DFT results

Zr3BN (space group R32) by SevenNet-0 (machine-learned potential) → G_H 53.34 GPa, polycrystalline Young's modulus (Hill) 142.7 GPa, elastic tensor component C11 212.6 GPa, elastic tensor component C12 117.7 GPa, elastic tensor component C13 109.6 GPa, elastic tensor component C33 215.6 GPa